{"formula": "Ti2MoIn (210) surface", "sg": "Fm-3m", "xc": "DFT (r2SCAN)", "γ_surf [J m-2]": 2.1}
{"formula": "MgV2O5 (111) surface", "sg": "Cmcm", "xc": "DFT (r2SCAN)", "γ_surf [J m-2]": 1.0}
{"formula": "Th3Pd4 (3-2-12) surface", "sg": "R-3", "xc": "r²SCAN+rVV10", "γ_surf [J m-2]": 1.5}
{"formula": "La2Cd2Zn15 (01-12) surface", "sg": "R-3m", "xc": "DFT (r2SCAN)", "γ_surf [J m-2]": 1.2}
{"formula": "Na3Au2Pb (001) surface", "sg": "Fmm2", "xc": "DFT (r2SCAN)", "γ_surf [J m-2]": 0.5}
{"formula": "BaSrZrSnO6 (110) surface", "sg": "F-43m", "xc": "r²SCAN+rVV10", "γ_surf [J m-2]": 1.6}
{"formula": "CuInSnS4", "sg": "Imma", "case": "(101) surface", "xc": "DFT (r2SCAN)", "γ_surf [J m-2]": 0.5}
{"formula": "YPd2Cu2Ag", "sg": "Imm2", "case": "(112) surface", "xc": "DFT (r2SCAN)", "γ_surf [J m-2]": 1.5}
{"formula": "Mn2FeGeN", "sg": "P4/mmm", "case": "(102) surface", "xc": "DFT (r2SCAN)", "remark": "perhaps lowered by a distortion", "γ_surf [J m-2]": 1.3}
{"formula": "PbMg7Sc16O32", "sg": "P-43m", "case": "(100) surface", "xc": "DFT (r2SCAN)", "γ_surf [J m-2]": 1.1}
{"formula": "Ti12Sn3O28(CO4)", "sg": "C2", "case": "(11-1) surface", "xc": "DFT (r2SCAN)", "γ_surf [J m-2]": 0.9}
{"formula": "Sr3WO6 (10-2) surface", "sg": "P21/c", "xc": "DFT (r2SCAN)", "γ_surf [J m-2]": 1.0}
{"formula": "BiGe3Te6 (100) surface", "sg": "P21/m", "xc": "r²SCAN+rVV10", "remark": "perhaps lowered by a distortion", "γ_surf [J m-2]": 0.3}
{"formula": "Cd2ZnTe3", "sg": "Cc", "case": "(33-1) surface", "xc": "DFT (r2SCAN)", "γ_surf [J m-2]": 0.3}
{"formula": "Rb2MoO4", "sg": "Pnma", "case": "(001) surface", "xc": "r²SCAN+rVV10", "remark": "perhaps lowered by a distortion", "γ_surf [J m-2]": 0.4}
{"formula": "La11ScGa20O48", "sg": "F222", "case": "(100) surface", "xc": "DFT (r2SCAN)", "γ_surf [J m-2]": 1.4}
{"formula": "Li3Al2 (0001) surface", "sg": "R-3m", "xc": "DFT (r2SCAN)", "γ_surf [J m-2]": 0.7}
{"formula": "CaPd2P2 (112) surface", "sg": "I4/mmm", "xc": "r²SCAN+rVV10", "γ_surf [J m-2]": 1.1}
{"formula": "Sc4V23CuGe24 (001) surface", "sg": "C2", "xc": "DFT (r2SCAN)", "γ_surf [J m-2]": 1.8}
{"formula": "PdZn3 (110) surface", "sg": "I4/mmm", "xc": "DFT (r2SCAN)", "γ_surf [J m-2]": 1.3}
{"formula": "ZrAu3 (100) surface", "sg": "Pmmn", "xc": "DFT (r2SCAN)", "γ_surf [J m-2]": 1.4}
{"formula": "Ti2AuBe2 (221) surface", "sg": "P4/mbm", "xc": "DFT (r2SCAN)", "γ_surf [J m-2]": 2.5}
{"formula": "Ca3NCl3 (411) surface", "sg": "I4132", "xc": "DFT (r2SCAN)", "γ_surf [J m-2]": 0.4}
{"formula": "Zr5NbC6 (131) surface", "sg": "C2/m", "xc": "DFT (r2SCAN)", "γ_surf [J m-2]": 1.6}